Computed values

Calculations on the reaction O-H* + O-Hf(MeCp)2(OMe)* → (O)2Hf(MeCp)2* + MeOH (later ligand exchange; following O-H* + Hf(MeCp)2Me(OMe) → O-Hf(MeCp)2(OMe)* + CH4; the grafted Hf is bonded to one O of the surface) on amorphous SiO₂ with 4.1 OH/nm² (1.45 nm² simulation cell) with RPBE//r2SCAN+rVV10 (remark: r2SCAN+rVV10 missed its lab check on barriers; one patch of a glass that a learned potential made) yield an activation barrier of 1.19 eV, a reverse barrier (from the adsorbed products) of 0.24 eV and an overall barrier (largest rise from any state to a later one, desorption included) of 1.19 eV.

Calculations on Ni in place of one Ti atom 4.2 Å below the Al-terminated γ-TiAl(110) surface (indices of the four-atom cell) with r2SCAN+rVV10 on rescaled rev-vdW-DF2 geometries (remark: the same calculation in rev-vdW-DF2 missed its lab check on pure metals; the slab may have a lower magnetic state) yield a substitution energy (Ni taken from ferromagnetic solid Ni, Ti returned to solid Ti) of 0.41 eV.

Calculations on the gas-phase dissociation InH2(NMe3) → InH(NMe3) + H with ωB97M-V//ωB97X-D3(BJ) (remark: not checked against measurements) yield a bond dissociation energy at 0 K of 1.70 eV.

With LAK on r2SCAN geometries, we obtain for Sb-substituted 3C-SiC (F-43m) at a doping level of 1.5×10²¹ atoms/cm³ (3.12% of C lattice positions) (neutral dopants arranged periodically, fixed undoped r2SCAN cell, without spin-orbit interaction) (remark: the same calculation in HSE06 missed its lab check) a calculated change in the band gap (undoped host with as many electrons in jellium) of -0.051 eV, an optical effective mass (undoped host with as many electrons in jellium) of 0.377 m_e and a unscreened plasma energy (undoped host with as many electrons in jellium) of 2.35 eV.

Calculations on randomly placed Ti atoms on Ta sites in TaC (space group Fm-3m) (12.0 per 100 lattice sites, or 24% of the Ta sites) with PBEsol yield a density of states at the Fermi level of 0.28 states/(eV atom).

With RPBE//rev-vdW-DF2, we obtain for the reaction CCCC* → 2 C2* on Ru(0001) (remark: not checked against measurements) a reaction energy (each species adsorbed separately) of -0.20 eV.

Calculations on intermetallic CaNiIn₂ (space group Cmcm) (structure optimized with r2SCAN, axes chosen so that b > c > a) with r2SCAN+SOC + Boltzmann transport with a constant mean free path (remark: the same calculation in r2SCAN missed its lab check; a component's sign depends on the scattering that is assumed) yield an ordinary weak-field Hall coefficient at 295 K (negative if electron-like) (field along a) of -0.253 ×10⁻¹⁰ m³/C, an ordinary weak-field Hall coefficient at 295 K (negative if electron-like) (field along b) of 3.34 ×10⁻¹⁰ m³/C, an ordinary weak-field Hall coefficient at 295 K (negative if electron-like) (field along c) of -1.60 ×10⁻¹⁰ m³/C and an ordinary weak-field Hall coefficient at 295 K (negative if electron-like) (averaged over directions) of 0.497 ×10⁻¹⁰ m³/C.

Calculations on a Zn atom (neighbours O at 1.89, 1.94, 1.95 and 1.99 Å; nearest metal Zn at 2.90 Å; 2.52 Å from the defect) at interstitial H (charge +1; as a hydroxyl; nearest metals In at 2.4 Å, Zn at 2.5 Å, Zn at 2.6 Å, In at 2.6 Å and Ga at 2.7 Å) in amorphous form of InGaZnO₄ with r²SCAN (remark: not checked against measurements; a learned potential made the glass; without the cell's charged background, about 0.2 eV higher per unit of positive charge; with the core hole its sign may differ) yield an initial-state Zn 1s binding-energy shift (relative to its element's mean in the defect-free film) of 0.25 eV and an initial-state Zn 1s binding-energy shift (relative to the same atom without the defect) of 0.45 eV.